Task: estimate the r²SCAN result for CdI2-type platinum diselenide.
Answer: DOS near EF (about ±0.2 eV) 0.235 states/eV per atom and average vF 4.375 10⁵ m/s

Q: What does r2SCAN+D3(BJ) give for Ta2NbS6 (P-31m) (on the lattice of Ta2CrS6)?
A: The DOS near EF (about ±0.2 eV) is 0.550 states/eV per atom.

Q: What does GGA-PBEsol give for Au2InBi2 (P63/mmc) (at 2 GPa)?
A: The DOS near EF (about ±0.2 eV) is 0.339 states/eV per atom.

Q: What does GGA-PBEsol give for TiPt8 (I4/mmm) (-1% uniaxial strain along [110])?
A: The DOS near EF (about ±0.2 eV) is 0.907 states/eV per atom, the E(ε) − E(0) is 0.953 meV atom⁻¹ and the uniaxial stress σ (positive in tension) is -2.039 GPa.

Q: What does r²SCAN give for TaCo2Al3 (P4/mmm)?
A: The DOS near EF (about ±0.2 eV) is 0.453 states/eV per atom.

Task: estimate the r²SCAN result for Ta2Ge (I4/mmm).
Answer: DOS near EF (about ±0.2 eV) 0.417 states/eV per atom, average vF 5.777 10⁵ m/s, GH 97.75 GPa, VRH Young's modulus 251.6 GPa, second-order elastic constant C11 300.6 GPa and second-order elastic constant C12 146.8 GPa

Task: estimate the LDA result for molybdenum mononitride (P6_3/mmc) (+2.4% [1-100] uniaxial strain).
Answer: DOS near EF (about ±0.2 eV) 0.403 states/eV per atom

Q: What does GGA-PBEsol give for TaMoC2 (P-6m2) (strained +2.25% in shear between [0001] and [11-20])?
A: The DOS near EF (about ±0.2 eV) is 0.512 states/eV per atom, the average vF is 3.716 10⁵ m/s, the E(ε) − E(0) is 2.989 meV atom⁻¹ and the σ_shear is 3.943 GPa.

Q: What does rev-vdW-DF2 give for Tl2RhF6 (Fm-3m) (-3% [110] uniaxial strain)?
A: The DOS near EF (about ±0.2 eV) is 0.735 states/eV per atom, the spin polarisation near the Fermi level is -86.37 % and the largest single-site spin moment (m_max) is 0.605 μB.

Task: estimate the GGA-PBEsol result for MnFe2Pt2Ni5 (P4mm).
Answer: DOS near EF (about ±0.2 eV) 1.295 states/eV per atom, spin polarisation near the Fermi level -34.45 % and largest single-site spin moment (m_max) 3.036 μB

Task: estimate the r²SCAN result for ZrTi2WC4 (C2/m).
Answer: DOS near EF (about ±0.2 eV) 0.294 states/eV per atom

Task: estimate the HSE result for Pt8Al (I4/mmm).
Answer: DOS near EF (about ±0.2 eV) 0.648 states/eV per atom